Calculated properties

r2SCAN+rVV10 predicts that the reaction Si-N + H2O → Si-OH + H-N of one molecule with one Si-N bond in amorphous Si₃₆N₂₂C₂₈H₅₄ (SiCN:H, [H] = 39 at.%) (at one 1.75 Å bond picked for a low transition state, with the attacked Si bonded to 1 H and 3 N, and the leaving N to 3 Si at angles of 113° and 122° to the bond, at the transition state) (remark: the glass is a bond-switching model; the highest of 2 saddles) has a QTAIM charge of the attacked Si center of 2.99 e, a Bader charge of the leaving nitrogen of -2.18 e, a Bader charge q of the O from the incoming molecule of -1.32 e and a Bader charge on the transferred H atom of 0.55 e.
r²SCAN gives a vacancy of As in zinc-blende GaAs (F-43m) (in its lowest form at each charge) a trace of the relaxation volume tensor for q = +3, E_F at the VBM of 25.5 Å^3, a relaxation volume at charge +3, Fermi level at the bottom of the conduction band of 78.7 Å^3, a formation energy shift per percent of tensile biaxial (001) strain, q = +3, at E_F = E_V of -132 meV/% and a strain sensitivity of the charged-state formation energy at the VBM, q = +3, uniaxial tensile stress along [110], signed per unit tensile strain of -65 meV/%.
HSE06 on r2SCAN geometries predicts that an In atom (bonded to 5 O and 1 H; to 6 O without the defect; 2.13 Å from the defect) at an O vacancy holding two H (charge 0; as two H on metals; the missing O was bonded to 4 In; nearest metals In at 2.1 Å, In at 2.2 Å, In at 2.6 Å, In at 2.6 Å and In at 3.5 Å) in amorphous In-Ga-O with In:Ga = 2:1 (remark: such values missed their lab check, which had only other elements; a learned potential made the glass) has a QCC C_Q for In-115 of -138 MHz.
r2SCAN+rVV10 gives the band of the bend of SiH bonded to Ge and two Si (2 modes per cell) at the reacting site after the step SiH2Cl* → SiH* + HCl(g) (at two bonded surface atoms (Ge-SiH2Cl and Ge-H)) on Si(110) surface with all other sites capped by H (cell area 1.3 nm²) (remark: not checked against measurements; this method's intensities are noisy on Si and Ge, and weak ones by twofold or more; the product may have lower forms) an absolute IR intensity A per cell (E-field perpendicular to the surface) of 1.7 km/mol.
harmonic transition-state theory on optB88-vdW//rev-vdW-DF2 predicts that the reaction Ru(CO)4* → Ru(CO)3* + CO* on Ru(0001) precovered with 7.9 O per nm² (1.02 nm² cell) (remark: the same calculation in rev-vdW-DF2 missed its lab check on clean surfaces' barriers) has a log10 k_fwd (s⁻¹) at 200 °C of 11.2, a log10 k_fwd (s⁻¹) at 300 °C of 11.5, a log10 k_fwd (s⁻¹) at 400 °C of 11.7, a 300 °C reverse rate constant per site at unit coverages, log10(k/s⁻¹) of 9.4 and a common logarithm of the reaction probability per surface collision from the gas phase at 300 °C, layer blocking not included of 0.0.
r2SCAN+rVV10 predicts that a substrate-free Hf₀.₅Zr₀.₅O₂ film 8 cation layers thick, cut parallel to the (110) plane of the monoclinic P21/c crystal (Hf planes alternating with Zr planes, no capping or adsorbates) (remark: not checked against measurements) has a CN_eff (cation layer 1 from the higher-E_vac side) of 5.3, a CN_eff (cation layer 2 from the higher-E_vac side) of 6.5, a CN_eff (cation layer 3 from the higher-E_vac side) of 6.7, a CN_eff (cation layer 4 from the higher-E_vac side) of 6.7, a CN_eff (cation layer 5 from the higher-E_vac side) of 6.7 and a CN_eff (cation layer 6 from the higher-E_vac side) of 6.7.
(RPA+rSE)@PBEsol//r2SCAN+rVV10 predicts that the reaction 1/2 F2(g) → F(surface) on initially bare Si0.5Ge0.5(100), with buckled dimers (p(2×2)), after adsorbing 4.9 F per nm² (1.23 nm² surface cell) (remark: r2SCAN+rVV10 missed its lab check on metals; a rebuilt layer, which a real surface needn't reach; one random arrangement of the alloy) has a mean energy change of the reaction on going from zero to this coverage of -4.38 eV.
r²SCAN gives a free-standing (100) slab, 1.14 nm thick, of Rh (Fm-3m) (thickness: 6 atomic layers, top-side adsorbate: ordered N at 6.9 atoms/nm², temperature: 300 K, transport direction: [011]) (remark: not checked against measurements) a Sharvin conductance per width G_Sh/W at a Fermi-level offset of -0.2 eV of 18.8 G₀/nm, a Sharvin conductance per width G_Sh/W at a Fermi-level offset of -0.1 eV of 19.3 G₀/nm, a Sharvin conductance per width G_Sh/W at a Fermi-level offset of +0.1 eV of 19.8 G₀/nm and a Sharvin conductance per width G_Sh/W at a Fermi-level offset of +0.2 eV of 19.4 G₀/nm.
HSE06-D3(BJ)//r2SCAN+rVV10 gives the etch step (*C)SiH3 + H(g) → *C• + SiH4(g) (H• breaking the last Si-C back bond, from the Si side; once the site has reacted with 2 H2) on 4H-SiC(0001) surface with each topmost Si atom terminated by one H atom (0.98 nm² surface cell) (remark: not checked against measurements; may include the relief of strain in an etched pit; on the hexagonally stacked one of this polytype's two terraces; other bonds change too) a ΔE (separated reactants → separated products) of -1.64 eV, a reaction energy ΔE_r (free reactants to adsorbed products, desorption excluded) of -1.99 eV and an energy required to desorb the volatile reaction product of 0.35 eV.
r2SCAN+rVV10 predicts that a short-circuited RuAl/BaTiO₃/RuAl (001) heterostructure with Ru-terminated RuAl and with BaTiO₃ in the tetragonal P4mm phase (16 cation planes thick, ending in TiO2 below and BaO above, CsCl-type RuAl strained to fit the film, abrupt single-domain model, polarized toward the top interface, planes counted from the interface that the polarization points away from) (remark: not checked against measurements; the electrode is strained by up to 5.9%) has an average cation Bader charge in cation layer 1 of 2.12 e, an average cation Bader charge in cation layer 2 of 1.57 e, an average cation Bader charge in cation layer 3 of 2.30 e, an average cation Bader charge in cation layer 4 of 1.56 e, an average cation Bader charge in cation layer 5 of 2.30 e and an average cation Bader charge in cation layer 6 of 1.56 e.
RPBE//r2SCAN+rVV10 gives the reaction Cu* + Hhfac(g) → Cu vacancy holding 1 H + Cu(hfac)(g) at a top Cu atom (originally bonded to 1 O) on pristine Cu₂O(111) surface (1.24 nm² surface cell) (remark: r2SCAN+rVV10 missed its lab check on which materials etch; its electronic state is in doubt) a total reaction energy per atom removed of 0.89 eV.
optB88-vdW//r2SCAN+rVV10 predicts that the reaction MoCl5 → MoCl5* (between the inhibitors) at a full inhibitor layer of pivalic acid (bound by tBuCOOH → C5H9O* + O* + ½ H2; 2.6 per nm²) on Mo(110) (clean surface) (1.54 nm² supercell) (remark: not checked against measurements; the top may be a constrained point on the way into the layer) has an energy of the transition state with respect to the separated reactants of -0.60 eV.
LAK on r2SCAN geometries gives an O atom (neighbours Ga at 1.97 Å (which has 5 O), Zn at 1.97 Å (4 O), In at 2.07 Å (4 O), In at 2.56 Å (4 O); 2.75 Å from the defect) at an O vacancy (charge +1; the missing O was bonded to 3 In and 1 Zn; nearest metals Zn at 1.9 Å, In at 2.0 Å, In at 2.4 Å, In at 2.7 Å and Zn at 3.5 Å) in amorphous In-Ga-Zn-O (In:Ga:Zn = 2:1:1) (remark: a learned potential made the glass; this form is never the stable one in HSE06) a l = 0 component of the spin population in the atom's PAW augmentation sphere of 0.005 electrons and a spin-up minus spin-down p occupancy of the atom's PAW sphere of 0.070 electrons.
ωB97M-V//ωB97X-D3(BJ) predicts that the gas-phase dissociative electron attachment e⁻ + InMe2(StBu) → InMe2⁻ + StBu (remark: not checked against measurements) has a 0 K thermochemical threshold energy of 1.99 eV.
transition-state theory on ωB97M-V//PBE0-D3(BJ) predicts that the gas-phase reaction Si(nPr)Cl3 + HF → Si(nPr)FCl2 + HCl (remark: not checked against measurements; the barrier from the reactants' complex may be much higher) has a log10 of the pseudo-first-order rate constant in s⁻¹ at 100 Pa of co-reactant and 200 °C of -10.1, a log10 of the pseudo-first-order rate constant in s⁻¹ at 100 Pa of co-reactant and 300 °C of -7.9 and a log10 of the pseudo-first-order rate constant in s⁻¹ at 100 Pa of co-reactant and 400 °C of -6.3.
r²SCAN gives an O atom (bonded to 3 In and 1 Zn; 2.81 Å from the defect) at an O vacancy (charge 0; the missing O was bonded to 3 In and 1 Zn; nearest metals Zn at 1.8 Å, In at 2.0 Å, In at 2.5 Å, In at 2.7 Å and Zn at 2.8 Å) in amorphous In-Zn-O with In:Zn = 1:1 (remark: such values missed their lab check; a learned potential made the glass) a C_Q (e²qQ/h) of ¹⁷O of 3.17 MHz and a η (EFG) of 0.66.